Computed values

hydroxylated m-HfO₂(1̄11) with 2.3 terminal and 2.3 bridging OH groups per nm², reaction O-H* + Cu(acac)2 → O-Cu(acac)* + Hacac (first ligand exchange), A = 1.31 nm² per surface cell | r2SCAN+rVV10 | zero-point energy correction to the adsorption energy before reaction: 0.00 eV | ZPE correction to the reaction energy, separated reactants → separated products: 0.00 eV
α-cristobalite SiO2(101) with 4.9 single silanols per nm², reaction O-Hf(C5H5)2Me* + H2O → O-Hf(C5H5)2(OH)* + CH4 (co-reactant's ligand exchange; following O-H* + HfCp2Me2 → O-Hf(C5H5)2Me* + CH4; the grafted Hf is bonded to one O of the surface), 1.63 nm² cell | r2SCAN+rVV10 | zero-point energy correction to the adsorption energy before reaction: 0.13 eV | ZPE correction to the reaction energy, separated reactants → separated products: 0.04 eV
clean RuO₂(110), reaction Si2Cl6 → SiCl3* + SiCl3* (dissociative adsorption; SiCl3 = trichlorosilyl), A = 1.18 nm² per surface cell | r2SCAN+rVV10 (remark: r2SCAN+rVV10's magnetism here may be an artefact) | zero-point energy correction to the adsorption energy before reaction: 0.04 eV | ΔE_ZPE of the product state, referenced to the separated reactants: 0.03 eV
Si(110) with a full layer of H, one on each top Si atom, etch step (*Si)(*SiH)2SiBr + Br(g) → (*SiH)2SiBr2 + *Si• (Br• breaking the Si-Si back bond), surface area of 1.25 nm² per cell | r2SCAN+rVV10 (remark: without the halogen atom's spin-orbit coupling) | zero-point correction to the adsorption energy before reaction: 0.01 eV | zero-point contribution to the reaction energy, referenced to the separated reactants and taken to the product: 0.01 eV
β-Si₃N₄(0001) with surface group densities of 6.0 nm⁻² for NH₂ and 6.0 nm⁻² for NH, etch step (*N)2(*NH)SiCl + H2O(g) → (*N)2(*NH)Si(OH) + HCl(g) (H2O replacing Cl), simulation cell of 1.50 nm² | r2SCAN+rVV10 | ZPE correction to the reactant adsorption energy: 0.07 eV | ZPE correction to the reaction energy (separated reactants → separated products): -0.05 eV